{"formula": "amorphous InGaZnO_x (In/Ga/Zn molar ratio 1/2/1)", "case": "Ga atom (neighbours O at 1.84, 1.91, 1.91 and 1.92 Å; nearest metal In at 3.06 Å; 4.52 Å from the defect) at an O vacancy (charge +1; the missing O was bonded to 1 In, 1 Ga and 1 Zn; nearest metals In at 1.9 Å, Zn at 2.0 Å, Ga at 2.7 Å, Zn at 3.4 Å and Ga at 3.5 Å)", "xc": "LAK on r²SCAN geometries", "remark": "a learned potential made the glass; it may ionize in a larger cell; this form is never the stable one in HSE06", "N_s↑ − N_s↓ in the atom's PAW sphere [electrons]": 0.003, "α minus β p-electron population in the atom's PAW sphere [electrons]": 0.001, "d-orbital spin population in the atom's PAW sphere [electrons]": 0.001}
{"formula": "cubic Sc2O3", "sg": "Ia-3", "case": "C on Sc's site, on the 24d site with 6 O neighbours at a mean 2.12 Å", "xc": "r²SCAN with HSE06 band edges", "remark": "the host's gap may be too narrow; this method missed its lab check", "ε(−/+) − E_v [eV]": 4.06, "E_c − ε(−/+) [eV]": 1.63}
{"formula": "Cl adsorbed on clean Ru(0001), coverage 15.9 nm⁻²", "case": "0.76 nm² supercell", "xc": "r²SCAN+rVV10", "remark": "a rebuilt layer, which a real surface needn't reach", "back-bond scission count per cell": 9}
{"formula": "hydroxylated hexagonal La2O3(0001), with 10.0 OH per nm²", "case": "surface O atom (bonded to 3 La, and to Si of the adsorbate; 0.1 Å below the adsorbate-free surface's top heavy atom) beside the adsorbed product of the step O-H* + SiMe3(NMe2) → O-SiMe3* + HNMe2, coverage 0.83 per nm²", "xc": "r²SCAN on r²SCAN+rVV10 geometries", "remark": "one of several forms of this termination; the surface is metastable, as it has a lower form; the product may have lower forms", "Bader effective charge of oxygen in the ground state [e]": -1.56}
{"formula": "free-standing (0001) film of 8 cation layers cut from layered hexagonal (P63/mmc) ZnO", "case": "hkl relative to a 3.4 Å × 3.4 Å × 4.4 Å cell, unpassivated", "xc": "r²SCAN+rVV10", "remark": "not checked against measurements; the k-mesh can miss a band edge", "EA (bulk band edge, mean of both faces) [eV]": 4.28}
{"formula": "one Ag atom on a free-standing pristine ZrS2 monolayer with the octahedral 1T structure", "xc": "rev-vdW-DF2 on r²SCAN+rVV10 geometries", "remark": "not checked against measurements; may not be converged", "through-plane migration barrier across the sheet from the landing site [eV]": 2.68}
{"formula": "Sn_Pt defect 1.0 Å beneath the Si-terminated (011) surface of PtSi", "case": "c > a > b cell setting, Sn does not stay on the site when relaxed", "xc": "r²SCAN+rVV10 on rescaled rev-vdW-DF2 geometries", "remark": "the same calculation in rev-vdW-DF2 missed its lab check on pure metals; reference state: metastable, as a structure with a displaced host atom lies lower", "energy of the impurity at this site relative to the same kind of site 4.0 Å deep (negative means more stable here) [eV]": -2.84}
{"formula": "interstitial molecular O2 in low-density amorphous InGaZnO4 (ρ = 4.75 g/cm³)", "case": "site: beside a void, form at q = 0: triplet O2, metal bonds: none on either O, E_C − E_F = 0 eV, reference: O2(g)", "xc": "HISS", "remark": "a learned potential made the glass; not checked against measurements, and a related check on crystals missed; without dispersion; one site in one model", "charged-state formation energy (q = 0) [eV]": 0.00, "charged-state formation energy (q = -1) [eV]": -0.80, "charged-state formation energy (q = -2) [eV]": -1.22}
{"formula": "H/Si(001)-(2×1), H-covered everywhere but the reaction site", "case": "reaction GeCl4(g) → GeCl3* + Cl* (dissociative adsorption) at the two atoms of one dimer (bare Ge and bare Ge), 2.36 nm² supercell", "xc": "transition-state theory on r²SCAN+rVV10", "remark": "this method missed its lab check on barriers", "base-10 logarithm of the per-site rate (s⁻¹, per free site) of barrier crossing from the gas at 1 Torr and 400 °C": 2.8, "base-10 logarithm of the per-site rate (s⁻¹, per free site) of barrier crossing from the gas at 1 Torr and 600 °C": 2.6, "base-10 logarithm of the per-site rate (s⁻¹, per free site) of barrier crossing from the gas at 1 Torr and 800 °C": 2.5, "base-10 logarithm of the per-site rate (s⁻¹, per free site) of barrier crossing from the gas at 1 Torr and 1000 °C": 2.4, "log10 of the surface reaction rate constant in s⁻¹, starting from the adsorbed state, at 400 °C": 10.8, "log10 of the surface reaction rate constant in s⁻¹, starting from the adsorbed state, at 600 °C": 11.2}
{"formula": "zero-bias junction of w-Al0.67Sc0.33N(0001) with Al-terminated RuAl(001) on both sides", "case": "monodomain layer 8 cation planes thick, lower-fraction cation ordered into zigzag chains, abrupt junctions, RuAl (CsCl prototype) strained to be commensurate with the layer", "xc": "r²SCAN+rVV10", "remark": "not checked against measurements; the electrode is strained by up to 5.5%", "out-of-plane electric field in the film (negative when opposite to the polarization) [MV/cm]": 0.2}
{"formula": "loss of one O atom from adsorbed CO2 to the Mo(110) surface, leaving CO* and O*", "xc": "harmonic transition-state theory on RPBE//rev-vdW-DF2", "log10 of the rate constant of the forward reaction in s⁻¹ at 200 °C": 11.8, "log10 of the rate constant of the forward reaction in s⁻¹ at 300 °C": 12.1, "log10 of the rate constant of the forward reaction in s⁻¹ at 400 °C": 12.3, "lg(k_rev/s⁻¹) at 300 °C, site-normalised, unit coverages": -2.9, "log10 of the reaction probability per incident gas molecule at 300 °C": -0.1}
{"formula": "α-quartz SiO2(10-10) with 7.6 vicinal silanols per nm²", "case": "recoil ejection of H from the surface, outermost H coordinated to 1 O of the surface, kicked straight out along the normal, lateral cell area 1.31 nm², 0 K", "xc": "RPBE on r²SCAN geometries", "remark": "not checked against measurements", "E_removal (neutral H to infinite separation, unrelaxed) [eV]": 5.49}
{"formula": "transition state of the gas-phase abstraction CuCl + SiCl3 → Cu + SiCl4", "case": "doublet-state reaction", "xc": "ωB97X-D3(BJ)", "magnitude of ν_imag [cm⁻¹]": 87, "bond length d_Cu–Si of the additional bond between the two reacting species [Å]": 2.36, "Mayer bond order (MBO) of the additional Cu–Si bond linking the reactants": 0.63, "net Hirshfeld charge on the first reactant moiety [e]": 0.15, "net unpaired spin population on the atoms from the first reactant": 0.63}
{"formula": "amorphous Si3N4 with 4.3×10¹⁴ cm⁻² NH2 and 4.3×10¹⁴ cm⁻² NH", "case": "reaction N-H* + MoCl5 → N-MoCl4* + HCl at a full inhibitor layer of CF3COOH (bound by CF3COOH + NH2* → C2O2F3* + NH3; 3.4 per nm²), less one molecule per cell,, 1.16 nm² supercell, gas pressure 10 Pa", "xc": "transition-state theory on optB88-vdW//r²SCAN+rVV10", "remark": "not checked against measurements; its edge-sharing tetrahedra may be unusually reactive; one patch of a glass that a learned potential made; the slab has a lower form; with estimated vibrations", "common logarithm of the net per-site reaction rate in s⁻¹ at 250 °C, competition from other reactions ignored": -1.5, "common logarithm of the net per-site reaction rate in s⁻¹ at 400 °C, competition from other reactions ignored": -1.4, "common logarithm of the net per-site reaction rate in s⁻¹ at 550 °C, competition from other reactions ignored": -1.3}
{"formula": "the gas-phase dissociation PFBr⁻ → PF + Br⁻", "xc": "ωB97M-V//ωB97X-D3(BJ)", "remark": "not checked against measurements", "ΔE_diss(0 K) [eV]": 0.99}
{"formula": "monolayer MoS2 on a polar monolayer of CuInP2S6", "case": "2×2 on 1×1 cells, the polar layer strained to fit, the polar layer's dipole away from MoS2, which lies on its side without the Cu", "xc": "HSE06-D3(BJ) on r²SCAN+rVV10 geometries", "remark": "not checked against measurements", "V(top vacuum) − V(bottom vacuum) [V]": -0.516}